{"compound": "gas-phase reaction Rh(C2H4)2Cp → Rh(C2H4)2 + Cp", "method": "CCSD(T)//PBE0-D3(BJ)", "remark": "not checked against measurements", "reaction enthalpy at 298 K [kJ/mol]": 368.5}
{"compound": "gas-phase reaction MoBr4 + H2 → MoHBr3 + HBr", "method": "ωB97M(2)//PBE0-D3(BJ)", "remark": "not checked against measurements", "reaction enthalpy at 298 K [kJ/mol]": 115.9}
{"compound": "the gas-phase reaction Rh(allyl)(C2H4)2 + H2 → RhH(C2H4)2 + propene", "method": "r²SCAN-D4//PBE0-D3(BJ)", "remark": "not checked against measurements", "reaction enthalpy at 298 K [kJ/mol]": 73.2}
{"compound": "gas-phase reaction NbH3Cp2 → NbH2Cp2 + H", "method": "rev-vdW-DF2//PBE0-D3(BJ)", "remark": "not checked against measurements", "reaction enthalpy at 298 K [kJ/mol]": 266.6}
{"compound": "the gas-phase reaction SiF3(NiPr2) → SiF3(NHiPr) + propene", "method": "ωB97M(2)//PBE0-D3(BJ)", "remark": "not checked against measurements", "reaction enthalpy at 298 K [kJ/mol]": 66.3}
{"compound": "gas-phase reaction NiCp(NO) → Ni(NO) + Cp", "method": "optB88-vdW//PBE0-D3(BJ)", "remark": "not checked against measurements", "reaction enthalpy at 298 K [kJ/mol]": 410.9}
{"compound": "vapor-phase conversion of CuCl into Cu(SiH2Cl)Cl2 via SiH2Cl2 oxidative addition", "method": "PW6B95-D3(BJ)//ωB97X-D3(BJ)", "remark": "the same calculation in ωB97M-V missed its lab check on transition metals' reaction enthalpies; a species has a lower, rearranged form; a species is a high-lying triplet, not what would really form", "reaction enthalpy at 298 K [kJ/mol]": 186.6}
{"compound": "the gas-phase reaction HN(CH3)2 + Si(NH2)4 → NH3 + Si(NH2)3(N(CH3)2)", "system": "second reactant: a molecular model of an amino group; surface modeled: silicon nitride", "method": "ωB97M-V//ωB97X-D3(BJ)", "remark": "not checked against measurements", "reaction enthalpy at 298 K [kJ/mol]": 1.8, "Gibbs energy of reaction at 100 °C and 1 bar [kJ/mol]": 5.6, "Gibbs energy of reaction at 200 °C and 1 bar [kJ/mol]": 7.1, "Gibbs energy of reaction at 300 °C and 1 bar [kJ/mol]": 8.7, "Gibbs energy of reaction at 400 °C and 1 bar [kJ/mol]": 10.4}
{"compound": "the gas-phase reaction ZrI4 + H2S → ZrI3(SH) + HI", "method": "ωB97M(2)//PBE0-D3(BJ)", "remark": "not checked against measurements", "reaction enthalpy at 298 K [kJ/mol]": 58.4}
{"compound": "gas-phase reaction Al(N(CH3)2)2(CH3) → Al(N(CH3)2)(CH3N)(CH3) + CH3", "method": "ωB97M-V//PBE0-D3(BJ)", "remark": "not checked against measurements", "reaction enthalpy at 298 K [kJ/mol]": 359.7}
{"compound": "the gas-phase reaction Si(CH3)2(N(CH3)2)2 + B(OH)(OSiH3)2 → Si(CH3)2(N(CH3)2)(OB(OSiH3)2) + HN(CH3)2", "system": "second reactant: a molecular model of boron's hydroxyl; surface modeled: silica", "method": "ωB97M-V//ωB97X-D3(BJ)", "remark": "not checked against measurements", "reaction enthalpy at 298 K [kJ/mol]": -59.3, "Gibbs energy of reaction at 100 °C and 1 bar [kJ/mol]": -56.8, "Gibbs energy of reaction at 200 °C and 1 bar [kJ/mol]": -55.7, "Gibbs energy of reaction at 300 °C and 1 bar [kJ/mol]": -54.5, "Gibbs energy of reaction at 400 °C and 1 bar [kJ/mol]": -53.1}
{"compound": "gas-phase reaction VO(OiPr)3 + HF → VOF(OiPr)2 + iPrOH", "method": "ωB97M-V//PBE0-D3(BJ)", "remark": "not checked against measurements", "reaction enthalpy at 298 K [kJ/mol]": -20.8, "Gibbs energy of reaction at 298 K and 1 bar [kJ/mol]": -40, "Gibbs energy of reaction at 500 K and 1 bar [kJ/mol]": -55, "Gibbs energy of reaction at 700 K and 1 bar [kJ/mol]": -70}
{"compound": "gas-phase reaction Hf(OMe)4 + H2S → Hf(OMe)3(SH) + MeOH", "method": "ωB97M(2)//PBE0-D3(BJ)", "remark": "not checked against measurements", "reaction enthalpy at 298 K [kJ/mol]": 32.9}
{"compound": "gas-phase reaction Al(OtBu)3 + HF → AlF(OtBu)2 + tBuOH", "method": "CCSD(T)//PBE0-D3(BJ)", "remark": "not checked against measurements", "reaction enthalpy at 298 K [kJ/mol]": -40.4}
{"compound": "gas-phase ligand-exchange reaction Ga(CH3)3 + SiH3N(CH3)2 → Ga(N(CH3)2)(CH3)2 + SiH3CH3", "method": "PBE0-D3(BJ)//ωB97X-D3(BJ)", "remark": "not checked against measurements", "reaction enthalpy at 298 K [kJ/mol]": -19.0}
{"compound": "the gas-phase ligand exchange Co(CH2CHCH2)(CO)3 + Zn(C2H5)2 → Co(C2H5)(CO)3 + Zn(CH2CHCH2)(C2H5)", "method": "r²SCAN-D4//ωB97X-D3(BJ)", "remark": "not checked against measurements", "reaction enthalpy at 298 K [kJ/mol]": 82.6}